r²SCAN, from the optical spectrum gives strontium copper antimonide (SrCu2Sb2) [No. 139] a plasma energy of the free electrons of 3.41 eV. r²SCAN, from the optical spectrum gives the Co-Ni compound Co3Ni5 [No. 65] a plasma energy of the free electrons of 6.77 eV. r²SCAN, from the optical spectrum gives HfNi12Zn3 [P4/mmm] a plasma energy of the free electrons of 3.50 eV. r²SCAN+rVV10, from the optical spectrum gives YHfNi [P4/nmm] a plasma energy of the free electrons of 3.31 eV. r²SCAN, from the optical spectrum predicts that Ge2Te3 [No. 162] has a plasma energy of the free electrons of 2.96 eV. r²SCAN, from the optical spectrum predicts that zirconium carbide (Zr32C31) [No. 221] has a plasma energy of the free electrons of 2.23 eV. r²SCAN, from the optical spectrum gives lanthanum zinc chloride (La3ZnCl3) [No. 214] a plasma energy of the free electrons of 0.91 eV. r²SCAN, from the optical spectrum gives La2PSe [No. 166] a plasma energy of the free electrons of 4.01 eV. r²SCAN, from the optical spectrum gives the Rh-Cu compound Rh4Cu [No. 166] a plasma energy of the free electrons of 7.54 eV. PBEsol, from the optical spectrum gives tantalum chromium carbide (Ta2Cr2C3) [No. 166] (wavelength: 555, thickness: 200) a plasma energy of the free electrons of 3.87 eV. r²SCAN, from the optical spectrum predicts that niobium telluride (Nb2Te) [No. 12] has a plasma energy of the free electrons of 2.41 eV. r²SCAN, from the optical spectrum gives HgBiP [P3m1] a plasma energy of the free electrons of 4.36 eV. r²SCAN, from the optical spectrum gives TbPd2Si2 [I4/mmm] a plasma energy of the free electrons of 5.59 eV. r²SCAN, from the optical spectrum predicts that Ni3Pt2B2 [C2/c] has a plasma energy of the free electrons of 3.20 eV. r²SCAN, from the optical spectrum predicts that yttrium sulfide (Y4S5) [No. 87] (wavelength: 633, thickness: 10) has a plasma energy of the free electrons of 4.27 eV. r²SCAN+rVV10, from the optical spectrum gives InTaSe2 [P-6m2] a plasma energy of the free electrons of 3.55 eV. r²SCAN, from the optical spectrum predicts that Zr5Si2Bi [No. 140] has a plasma energy of the free electrons of 2.41 eV. r²SCAN, from the optical spectrum predicts that manganese cobalt silicide (Mn3CoSi4) [No. 146] has a plasma energy of the free electrons of 1.96 eV. r²SCAN, from the optical spectrum gives niobium silicide (Nb3Si2) [No. 127] a plasma energy of the free electrons of 4.07 eV. r²SCAN, from the optical spectrum predicts that hafnium zirconium germanide (Hf2ZrGe2) [No. 127] has a plasma energy of the free electrons of 3.55 eV. r²SCAN+rVV10, from the optical spectrum gives Hf3C2O [No. 12] a plasma energy of the free electrons of 4.69 eV. r²SCAN, from the optical spectrum gives Pd2In [Pnma] a plasma energy of the free electrons of 5.29 eV. r²SCAN, from the optical spectrum predicts that the Pu-Zn-Ga compound Pu2ZnGa3 [No. 191] has a plasma energy of the free electrons of 3.76 eV. r²SCAN+rVV10, from the optical spectrum predicts that the Pd-Sn-Bi compound Pd6SnBi2 [No. 107] has a plasma energy of the free electrons of 3.57 eV.